Within HSE06, a substitutional selenium impurity next to a substitutional tin impurity in diamond cubic silicon (charge +1, spin 1/2, about C3v symmetry, nucleus: Si with 4 Si at 2.35 to 2.36 Å, 3.87 Å from the atom with the most spin, mean of 3 alike) (remark: probably depends on the cell's size; the isotropic part lacks core polarization) is found to have a smallest-magnitude principal value of the ²⁹Si hyperfine tensor of -7.09 MHz, a middle principal silicon-29 HFC value by magnitude of -7.32 MHz and a largest-magnitude principal value of the ²⁹Si hyperfine tensor of -8.97 MHz.

An O atom (bonded to 1 In, 1 Ga and 1 Zn; to 2 In, 1 Ga and 1 Zn without the defect; 3.07 Å from the defect) at interstitial H (charge +1; as a hydroxyl; nearest metals Zn at 2.5 Å, In at 2.6 Å, Zn at 2.7 Å, Ga at 2.9 Å and Zn at 2.9 Å) in a-In–Ga–Zn–O with cation ratio In:Ga:Zn = 2:1:1 was studied in LAK on r2SCAN geometries (remark: such values missed their lab check; a learned potential made the glass; includes a lasting rearrangement of the glass), where its ¹⁷O quadrupolar coupling constant C_Q equals 3.92 MHz.

An ordered monolayer of the phosphonic acid C6H7O3P (R-PO(OH)2 → RPO3H* + ½ H2, R = phenyl) on clean Rh(111) was studied in optB88-vdW on rev-vdW-DF2 geometries (remark: not checked against measurements; a small difference, which magnifies errors), where its reaction energy per additional molecule as coverage goes from 3.22 to 4.02 nm⁻² (negative if favourable) equals -2.7 eV and its reaction energy per additional molecule as coverage goes from 4.02 to 4.60 nm⁻² (negative if favourable) equals -1.1 eV.

the RC for the gas-phase protolysis WOF4 + HN(CH3)2 → WO(N(CH3)2)F3 + HF (2S+1 = 1) was studied in ωB97X-D3(BJ), where its entropy relative to the separated reactants at 298 K and 1 bar equals -170.9 J/(mol K) and its Hirshfeld fragment charge (first reactant) equals -0.23 e.

An O atom (bonded to 1 Ga and 2 Zn; 3.63 Å from the defect) at an O vacancy (charge 0; the missing O was bonded to 1 Ga and 2 Zn; nearest metals Zn at 1.3 Å, Ga at 1.6 Å, Zn at 2.2 Å, Zn at 3.4 Å and Ga at 3.4 Å) in amorphous Ga-Zn oxide (Ga:Zn = 1:2) was studied in r2SCAN (remark: not checked against measurements; a learned potential made the glass; with the core hole its sign may differ), where its initial-state O 1s core-level binding energy shift relative to the O average in the defect-free film equals -0.81 eV and its initial-state O 1s core-level shift (CLS) from the same atom's binding energy in the pristine structure equals -0.32 eV.

A Si atom (bonded to 4 O at 1.60 to 1.63 Å; 5.5 Å into the amorphous SiO2 from the interface) in a stack of amorphous SiO2/rutile SnO2(101) interface was studied in HSE06 ΔSCF (remark: atoms' shifts narrowly missed their lab check; one small model of the interface; the frozen core made Si's shifts 12% too large in test molecules), where its Si 2p binding energy shift relative to the average inside the amorphous SiO2 equals 0.09 eV.

Within HSE06 ΔSCF on r2SCAN+rVV10 geometries, an N atom (in a molecule with no bond to the surface; bonded to 2 H and C; accepting an H bond from O) of intact adsorbed (3-aminopropyl)triethoxysilane on hydroxylated α-Al2O3(0001) termination with 15.3 μ-OH/nm² (adsorption density 0.73 nm⁻²) (remark: not checked against measurements) is found to have a core-level N 1s binding-energy shift (relative to N bonded to 2 H and C in gaseous APTES) of -0.68 eV.

Within r2SCAN, a sulfur dopant on a nitrogen site next to a nitrogen-site vacancy in hexagonal gallium(III) nitride (total magnetic moment 1 μB for q = +1 and 0 μB for q = 0) is found to have a configuration-coordinate difference ΔQ between the q = +1 and q = 0 equilibrium geometries of 2.61 amu^½ Å and a max. atomic displacement, +1/0 of 0.17 Å.

Pd-site Sb in amorphous Pd80Si20 (arithmetic mean over sites) was studied in RPBE on r2SCAN geometries (remark: not checked against measurements; a learned potential made the glass; some hops differ from the host atom's; sites were chosen for an easy hop of the host's atom), where its vacancy binding energy, Eb, with a neighbouring Pd vacancy (positive if attractive) equals 0.25 eV.

wurtzite GaN with 8.33% Li and 16.7% Ti on the cation sublattice (no applied stress, one SQS realization with cell contents Ga36Ti8Li4N48, uniformly poled (one domain)) was studied in LDA (remark: the same calculation in r2SCAN+rVV10 missed its lab check), where its d33 equals 5.5 pm/V, its d31 equals -2.3 pm/V, its d15 equals -2.9 pm/V and its clamped-film piezoelectric coefficient d33,f along c equals 3.85 pm/V.

an individual Cu adatom on Pt(111) in the presence of 0.25 ML of coadsorbed O was studied in PBEsol (remark: the same calculation in r2SCAN+rVV10 missed its lab check on metal adatoms; the added element's arrangement is assumed), where its adsorption energy relative to the free atom (negative = bound) equals -3.082 eV.

Within HSE06-D3(BJ)//r2SCAN+rVV10 with a CCSD(T) cluster correction, the reaction SnH3* + H* → SnH2* + H2(g) (elimination from an adsorbed fragment; the group's H leaves with the other site's H) at the two atoms of one dimer (Ge-SnH3 and Ge-H) on otherwise H-covered Si(001)-2×1 (2.36 nm² cell) (remark: not checked against measurements; the path ends above the lowest product, and the step's own rise may be far lower; the path's product lies well above the lowest) is found to have an overall ΔE‡ including the desorption step (greatest rise from any state to any that follows it) of 1.88 eV.

Within a mean-field microkinetic model on RPBE//rev-vdW-DF2 (worse than guessing on published processes), thermal ALD of NiAl on Al-terminated NiAl(100) from Ni(CH2CHCH2)2, then AlCl3, then H2 (doses: 10 Pa for 2 s then 100 Pa for 10 s then 100 Pa for 10 s, with 5 s purges) (remark: this model missed its lab check; growth from the precursor alone may be false; the model has no sink for the precursor's carbon, so any that stays limits growth; no growth of NiAl; that may be false, as this functional puts deposition too far uphill) is found to have a net per-cycle Al growth at 100 °C of 0.00 atoms/nm² and a net per-cycle Ni growth at 100 °C of 0.00 atoms/nm².

Within r2SCAN, tetragonal SiO2 (silicon dioxide) [P4_12_12] (α-cristobalite, shear on (011) along [100], other stresses relaxed) is found to have a τ_true at shear strain γ = 21% of 7.06 GPa, a τ_true at shear strain γ = 24.5% of 8.19 GPa, a τ_true at shear strain γ = 28% of 9.36 GPa, a τ_true at shear strain γ = 31.5% of 10.6 GPa, a τ_true at shear strain γ = 35% of 11.9 GPa and a τ_true at shear strain γ = 38.5% of 13.4 GPa.

Within HSE06-D3(BJ)//r2SCAN+rVV10, the reaction O-H* + O-Ga(OH)2* → (O)2Ga(OH)* + H2O (condensation; following O-H* + GaMe3 → O-GaMe2* + CH4 and then O-GaMe2* + H2O → O-GaMe(OH)* + CH4 and then O-GaMe(OH)* + H2O → O-Ga(OH)2* + CH4; the grafted Ga is bonded to one O and one OH of the surface) on hydroxylated β-Ga2O3(010) surface (5.8 terminal OH nm⁻², 5.8 bridging OH nm⁻²) (1.37 nm² surface cell) (remark: not checked against measurements; a higher saddle may lie on the way; may be largely strain; the path ends above the lowest product, and the step's own rise may be far lower) is found to have an Ea,overall incl. desorption (largest energy increase from any state to a later one) of 1.66 eV.

Within r2SCAN molecular dynamics, the F PKA in AlF3 (aluminium fluoride) (176-atom α-AlF3 supercell at 0 K, knock-on atom bonded to 2 Al, direction [-0.74 -0.26 1 0.58], angle to nearest bond 97°, miss distance 0.1 Å at the F atom 2.9 Å ahead, single MD run after a 24.8 eV kick) is found to have a potential energy relative to the perfect crystal at 2.84 fs of 0.62 eV, a potential energy relative to the perfect crystal at 4.26 fs of 1.46 eV, a potential energy relative to the perfect crystal at 6.41 fs of 3.47 eV, a potential energy relative to the perfect crystal at 9.4 fs of 8.34 eV, a potential energy relative to the perfect crystal at 13.64 fs of 15.20 eV and a potential energy relative to the perfect crystal at 20.66 fs of 8.33 eV.

A carbon interstitial in zinc-blende gallium(III) arsenide [F-43m] (total magnetic moment 2 μB for q = 0 and 1 μB for q = -1) was studied in HISS + one-dimensional multiphonon theory with HSE06 coupling (remark: the spin is unsure; one vibration describes it poorly; such values missed their lab check badly, and real capture can be far faster), where its σn(T = 300 K) for direct multiphonon capture of an electron at a defect of charge 0 equals 9.5e-16 cm².

a regular O atom (as a self-trapping site) near the interface of SiO2 on Si3N4 (2.5 Å into the amorphous SiO2 from interface 1, at a site bonded to 2 Si, Fermi level at the VBM of amorphous Si3N4) was studied in HISS (remark: one site in one model; not checked against measurements), where its formation energy from the neutral site as built, charge 0 equals 0.00 eV.

An In atom (bonded to 5 O; 3.91 Å from the defect) at an O vacancy holding one H (charge -1; as H on metal; the missing O was bonded to 3 In and 1 Zn; nearest metals In at 1.7 Å, Zn at 1.7 Å, In at 2.1 Å, In at 2.5 Å and Ga at 3.6 Å) in am-InGaZnO4 was studied in r2SCAN (remark: not checked against measurements; a learned potential made the glass; it may ionize in a larger cell; metals trap two of the electrons, and in HSE06 such forms are almost never as stable as charge +1; without the cell's charged background, about 0.2 eV higher per unit of positive charge; with the core hole its sign may differ), where its initial-state In 1s core-level binding energy shift relative to the In average in the defect-free film equals 0.16 eV and its initial-state In 1s core-level shift (CLS) from the same atom's binding energy in the pristine structure equals 0.06 eV.

Vacancy-mediated migration of hafnium in cubic NbC (niobium monocarbide) [Fm-3m] (on the Nb sublattice, in a pair with one Nb vacancy) was studied in optB86b-vdW on r2SCAN geometries (remark: not checked against measurements; activation energies built on it missed their lab check), where its Em (3D) equals 5.27 eV and its highest saddle-point energy for solute jumps, relative to the most stable solute–vacancy pair equals 5.27 eV.

Ti-site Au in amorphous Ti38B25N37 (arithmetic mean over sites) was studied in PBEsol on r2SCAN geometries (remark: not checked against measurements; a learned potential made the glass; some hops differ from the host atom's; only 2 sites gave a value; sites were chosen for an easy hop of the host's atom), where its activation energy of the vacancy hop relative to that of Ti itself (difference in barriers minus vacancy binding) equals -0.32 eV.

The reaction C2H5* + H* → C2H6(g) (recombinative desorption) at two top atoms that face each other across a trough (Ga-C2H5 and P-H) on otherwise clean GaP(110) (1.25 nm² cell) was studied in RPBE//r2SCAN+rVV10 (remark: not checked against measurements), where its reaction energy ΔE with the products at infinite separation equals -0.87 eV, its reaction energy to the adsorbed products, before desorption equals -0.68 eV and its energy change on desorption of the product molecule (adsorbed → gas) equals -0.19 eV.

Within rev-vdW-DF2, a heterostructure of monolayer SnSe2 on polar monolayer CuBiP2Se6 (√3×√3 supercell stacked on 1×1 with a 30° rotation, lattice mismatch taken up by the polar layer, whose dipole points towards the SnSe2 on its side with Cu) (remark: not checked against measurements) is found to have an E_CBM(SnSe2) − E_vac(below the polar layer) of -5.491 eV.

An O atom (bonded to 2 Ga and 1 Zn; 2.88 Å from the defect) at interstitial H (charge +1; as a hydroxyl; nearest metals Zn at 2.3 Å, Ga at 2.4 Å, Zn at 2.5 Å, Ga at 2.7 Å and Ga at 3.2 Å) in amorphous Ga-Zn mixed oxide with a molar Ga-to-Zn ratio of 2:1 was studied in LAK on r2SCAN geometries (remark: such values missed their lab check; a learned potential made the glass; includes a lasting rearrangement of the glass), where its ¹⁷O quadrupolar coupling constant C_Q equals 5.89 MHz.